DFT results

orthorhombic Hg3 K3 Rb3 Se1 Te2 (space group Imm2, orthorhombic), at 2 GPa
functional: r2SCAN
calculated direct gap E_g,dir: 2.325 eV

La3YO4Br2I2 (space group I4mm)
functional: rVV10
heat of formation: -3.2 eV per atom

TiO2 (space group Pa-3), on the lattice of GeO2
functional: DD-RSH-CAM
calculated electronic band gap: 3.8 eV
experiment: unstrained TiO2 (phase not stated): band gap = 3.2 eV

trigonal Al1 In1 N3 Sc1 (space group P3m1, trigonal), under biaxial strain of +2% in the (0001) plane
functional: r2SCAN
lattice constant a: 3.192 Å
cell length c: 7.582 Å
crystallographic density D_x: 5.679 g cm⁻³
average nearest-neighbor distance ⟨d_NN⟩: 2.203 Å
shortest bond length from In to its first coordination sphere: 2.295 Å
longest In–X distance (X = first-shell neighbor): 2.333 Å

rhombohedral In4 S1 Se3 (space group R3m, rhombohedral), at 1 GPa
functional: HSE06+D3(BJ)
calculated electronic band gap: 1.3 eV

trigonal Cd2 Mg2 Se1 Te3 (space group P3m1, trigonal)
functional: HSE06
calculated direct gap E_g,dir: 2.020 eV

Al4P3As (space group Amm2)
functional: LDA
calculated direct gap E_g,dir: 1.343 eV

tetragonal Rh1 Ta2 V1 (space group P4/mmm, tetragonal)
functional: LDA
density of states within about 0.2 eV of the Fermi energy: 0.871 states/eV per atom
average Fermi velocity: 3.309 10⁵ m/s